Simulation summary

- TiZn3 (P63/mmc, #194), in the unit cell of ZrZn3: r²SCAN room-temperature resistivity 53.6 μΩ-cm
- TiSHBr (R3m, #160): PET-OMat-S+D3(BJ) (machine-learned potential) highest Γ-point phonon frequency of the simulation cell 1244 cm^-1
- CsRbLi2Br3Cl (Amm2): GGA-PBEsol calculated VBM–CBM gap 4.42 eV
- Pb2CdSSe2 (I4mm, #107): r²SCAN V/N 26.6 Å³/atom
- CaPd2P4 (I4/mmm, #139): rSCAN (remark: doubtful: it includes the strain energy of another functional's geometry) enthalpy of formation -0.63 eV atom⁻¹
- InAl2N3 (P-3m1, #164), ε_[11-20] = +0.8%, uniaxial: HSE calculated direct band gap 4.162 eV
- Pb2HfTiO6 (R3), on the lattice of Pb2HfZrO6: GGA-PBEsol (remark: doubtful: two programs disagree under PBEsol) linear birefringence (e-ray index minus o-ray index) -0.191
- Sc4BSe3 (Cmmm, #65): r²SCAN enthalpy of formation -1.58 eV atom⁻¹
- BaSrBi2O2Te3 (Cm, #8): r²SCAN V/N 29.9 Å³/atom
- MgCdZnSe2S (P1): HISS direction-averaged hole mass mh (harmonic mean) 0.424 m_0, enthalpy of mixing ΔH_mix from the Cm end members MgCdZnSe3 and MgCdZnS3 0.490 meV per atom
- InB4NSb4 (R3m, #160): GGA-PBEsol V/N 17.6 Å³/atom
- Ca4PbO5 (I4/m, #87): r²SCAN lowest ω_opt(Γ) (< 0 if imaginary) -79.55 cm^-1
- CsZnAgSe2 (Cmme, #67): r²SCAN average electron effective mass 0.28 m_0
- Si3Ge2Sn (P3m1): GGA-PBEsol average DOS within approximately ±0.2 eV of the Fermi level 0.104 states/eV per atom, G_Hill 42.24 GPa, E_VRH 105.9 GPa, C11 127.8 GPa, C12 45.73 GPa, C13 35.72 GPa
- HfYB4 (Pmmm, #47): HSE average DOS within approximately ±0.2 eV of the Fermi level 0.172 states/eV per atom, G_Hill 212.0 GPa, E_VRH 476.5 GPa, νH 0.124, longitudinal wave velocity of the polycrystalline aggregate 7.904 km/s, polycrystalline transverse sound velocity 5.179 km/s
- CsRbH2S2 (Pm, #6): r²SCAN lowest ω_opt(Γ) (< 0 if imaginary) 27.32 cm^-1
- SrAg2S2 (I41/amd, #141), ε_[110] = +1%, uniaxial: r²SCAN (remark: without LO-TO splitting) highest phonon wavenumber at q = 0 (without LO–TO splitting) 339 cm^-1
- BaLa2Pt (R3m), on the lattice of BaLa2Co: GGA-PBEsol (remark: without LO-TO splitting) highest phonon wavenumber at q = 0 (without LO–TO splitting) 129 cm^-1
- In3Al2As5 (R3m), +3% uniaxial strain along [0001]: MACE-MPA-0 (machine-learned potential) lowest ω_opt(Γ) (< 0 if imaginary) 32.50 cm^-1
- LaPdMnGe2 (I-4m2, #119), at a pressure of 10 GPa: GGA-PBEsol lowest ω_opt(Γ) (< 0 if imaginary) 90.42 cm^-1
- Zn4InGaO7 (P63/mmc, #194), ε_[1-100] = +2%, uniaxial: GGA-PBEsol (remark: without LO-TO splitting) highest phonon wavenumber at q = 0 (without LO–TO splitting) 616 cm^-1
- Ga5Al2SbAs6 (R3m), +2% uniaxial strain along [11-20]: HISS+SOC calculated VBM–CBM gap 0.66 eV
- NaAgS (F-43m, #216): GGA-PBEsol (remark: without LO-TO splitting) highest phonon wavenumber at q = 0 (without LO–TO splitting) 242 cm^-1
- YAuSe2 (R-3m, #166): LAK calculated direct band gap 2.732 eV
- Mg4CuZn (I422, #97): r²SCAN+D4 V/N 18.4 Å³/atom
- Ni3Al2Si (P4/mmm, #123): DFT-LDA (remark: doubtful: it includes the strain energy of another functional's geometry) enthalpy of formation -0.65 eV atom⁻¹
- GaAl5SbAs5 (P3m1, #156), -1.5% (0001) biaxial strain: GFN1-xTB (tight binding) V/N 22.1 Å³/atom
- CaZnPb2As4 (I-4): r²SCAN enthalpy of formation -0.24 eV atom⁻¹
- Cd2ScGe (P4/mmm, #123): MS0 V/N 19.8 Å³/atom
- NbPd6Sn (P4/mmm, #123): MACE-MPA-0 (machine-learned potential) (remark: without LO-TO splitting) highest phonon wavenumber at q = 0 (without LO–TO splitting) 205 cm^-1
- LaYO3 (P3m1): PET-OMat-S (machine-learned potential) lattice thermal conductivity (κxx + κyy + κzz)/3 at 300 K 3.380 W/(m·K), κ_lat ⊥ c at 300 K 3.307 W/(m·K), lattice thermal conductivity parallel to c (300 K) 3.527 W/(m·K), mean κ_lat of the monoisotopic crystal at T = 300 K 3.381 W/(m·K)
- SrLa2PbO6 (R-3, #148): r²SCAN lowest ω_opt(Γ) (< 0 if imaginary) 111.8 cm^-1, mean electronic dielectric constant ε∞ 4.270, directionally averaged long-wavelength refractive index 2.066, linear birefringence (e-ray index minus o-ray index) -0.046